## cesium niobium iodide Cs2NbI6 (Fm-3m), +1.2% biaxial strain in the (110) plane
r2SCAN results
density ρ: 4.619 g/cm³
average nearest-neighbor distance ⟨dNN⟩: 3.097 Å
shortest Cs–neighbor distance in the first coordination shell: 4.096 Å
longest Cs bond length in the first coordination shell: 4.172 Å
perpendicular strain ε⊥ along the (110) normal: -0.664 %

## ordered Hf0.75Ti0.25P (P-6m2), P-6m2 order with 0% unlike pairs
r2SCAN results
density ρ: 8.486 g/cm³
average nearest-neighbor distance ⟨dNN⟩: 2.552 Å
a-axis lattice constant: 3.624 Å
unit-cell edge length c: 24.33 Å

## cobalt platinum palladium silicide CoPtPd6Si8 (Pm)
PBEsol results
density ρ: 8.181 g/cm³
average nearest-neighbor distance ⟨dNN⟩: 2.391 Å
a-axis lattice constant: 5.999 Å
b-axis length: 3.431 Å
unit-cell edge length c: 11.02 Å
lattice angle β of the conventional cell: 90.14 °

## Sc4RhCo2Cd intermetallic (R-3m)
r2SCAN results
density ρ: 6.047 g/cm³
average nearest-neighbor distance ⟨dNN⟩: 2.743 Å
a-axis lattice constant: 4.627 Å
unit-cell edge length c: 22.79 Å
average nearest-neighbor distance at the 8-coordinate Cd site: 2.912 Å

## RbSeO2F (P2_1/m)
r2SCAN results
density ρ: 3.558 g/cm³
average nearest-neighbor distance ⟨dNN⟩: 1.955 Å
a-axis lattice constant: 4.647 Å
b-axis length: 6.211 Å
unit-cell edge length c: 7.275 Å
lattice angle β of the conventional cell: 106.8 °

## tantalum gold mercury carbide Ta4AuHgC2 (P-6m2)
r2SCAN results
density ρ: 15.73 g/cm³
average nearest-neighbor distance ⟨dNN⟩: 2.367 Å
a-axis lattice constant: 3.151 Å
unit-cell edge length c: 14.06 Å
average nearest-neighbor distance at the 3-coordinate Ta site: 2.173 Å

## MgHg3Se4 (Pc)
r2SCAN results
density ρ: 6.799 g/cm³
average nearest-neighbor distance ⟨dNN⟩: 2.628 Å
a-axis lattice constant: 7.500 Å
b-axis length: 8.660 Å
unit-cell edge length c: 7.518 Å
lattice angle β of the conventional cell: 109.6 °

## magnesium manganese chloride Mg2MnCl6 (C2/m), spins alternating (010) planes
r2SCAN+rVV10 results
density ρ: 2.648 g/cm³
average nearest-neighbor distance ⟨dNN⟩: 2.498 Å

## Bi2Sb2Se3Te3 (R3m), R3m order with 0% unlike pairs
r2SCAN+D3(BJ) results
density ρ: 6.912 g/cm³
average nearest-neighbor distance ⟨dNN⟩: 2.964 Å
a-axis lattice constant: 4.210 Å
unit-cell edge length c: 120.3 Å

## LiNiO6I (P312)
PBEsol results
density ρ: 4.852 g/cm³
average nearest-neighbor distance ⟨dNN⟩: 1.910 Å
a-axis lattice constant: 4.913 Å
unit-cell edge length c: 4.723 Å
average nearest-neighbor distance at the 6-coordinate Li site: 2.222 Å

## hafnium tantalum tungsten sulfide Hf2TaWS8 (P3m1)
r2SCAN+rVV10 results
density ρ: 6.623 g/cm³
average nearest-neighbor distance ⟨dNN⟩: 2.490 Å
a-axis lattice constant: 3.473 Å
unit-cell edge length c: 23.48 Å
average nearest-neighbor distance at the 6-coordinate W site: 2.456 Å

## V2CTe (P63/mmc)
r2SCAN results
density ρ: 7.241 g/cm³
average nearest-neighbor distance ⟨dNN⟩: 2.273 Å
a-axis lattice constant: 3.267 Å
unit-cell edge length c: 11.99 Å
average nearest-neighbor distance at the 6-coordinate Te site: 2.818 Å

## lanthanum palladium zinc antimonide La2Pd3ZnSb4 (P-4m2)
PBEsol results
density ρ: 8.490 g/cm³
average nearest-neighbor distance ⟨dNN⟩: 2.791 Å
a-axis lattice constant: 4.581 Å
unit-cell edge length c: 10.71 Å
mean first-shell distance at the Pd site: 2.663 Å

## TiNi3 intermetallic (Fm-3m)
r2SCAN results
density ρ: 8.003 g/cm³
average nearest-neighbor distance ⟨dNN⟩: 2.471 Å
a-axis lattice constant: 5.707 Å
average nearest-neighbor distance at the 8-coordinate Ni site: 2.471 Å

## Nb (niobium metal) (R-3m)
r2SCAN results
density ρ: 8.330 g/cm³
average nearest-neighbor distance ⟨dNN⟩: 2.855 Å
a-axis lattice constant: 2.855 Å
unit-cell edge length c: 23.62 Å
average nearest-neighbor distance at the 12-coordinate Nb site: 2.977 Å
measured: Nb (Im-3m): density 8.57 g/cm³ (at STP)

## TaMo6Cr (C2/m), C2/m order
r2SCAN results
density ρ: 10.89 g/cm³
average nearest-neighbor distance ⟨dNN⟩: 2.670 Å
a-axis lattice constant: 10.85 Å
b-axis length: 8.873 Å
unit-cell edge length c: 7.683 Å
lattice angle β of the conventional cell: 90.08 °